Calculated properties

Within MACE-MPA-0 (machine-learned potential), Ta3Te5Se in Cm (remark: doubtful: it includes the strain energy of another functional's geometry) is found to have an alloy formation enthalpy from the C2/m parent compounds TaTe2 and TaSe2 of 4.123 meV per atom.